Computed values

Crystal  Space group  System  Theory  Result
In2 P1 Sb1 (11-20)  P3m1  film 4.4 angstroms in thickness  r²SCAN  theoretical bandgap energy 1.87 eV
antimony tribromide  R-3  nanosheet, thickness 1 layer  LDA  valence band maximum below the vacuum level 7.21 eV